{"formula": "ZnNi2Ga", "sg": "P4/mmm", "xc": "r²SCAN", "D(E) averaged from about 0.2 eV below to about 0.2 eV above E_F [states/eV per atom]": 0.526, "⟨v_F⟩ [10⁵ m/s]": 5.253, "directionally averaged bare plasma frequency [eV]": 6.651, "Drude ħω_p (ab-plane component) [eV]": 6.642, "intraband plasma frequency ω_p (E ∥ c) [eV]": 6.670, "direction-averaged ρλ [10⁻¹⁶ Ω m²]": 7.167}
{"formula": "intermetallic Zn4Cu2Ga", "sg": "I4/mmm", "case": "lattice fixed to that of Au4Cu2Ga", "xc": "HSEsol", "D(E) averaged from about 0.2 eV below to about 0.2 eV above E_F [states/eV per atom]": 0.246}
{"formula": "intermetallic Rh2ZnAl", "sg": "Fm-3m", "case": "uniaxial strain ∥ [001]: +2%, transverse dimensions constant", "xc": "SOGGA11", "D(E) averaged from about 0.2 eV below to about 0.2 eV above E_F [states/eV per atom]": 0.303, "⟨v_F⟩ [10⁵ m/s]": 7.267, "strain-induced change in total energy [meV per atom]": 3.655, "uniaxial stress (tension positive) [GPa]": 5.059}
{"formula": "TiHf2NbC4 (titanium hafnium niobium carbide)", "sg": "Pmm2", "xc": "LDA", "D(E) averaged from about 0.2 eV below to about 0.2 eV above E_F [states/eV per atom]": 0.239}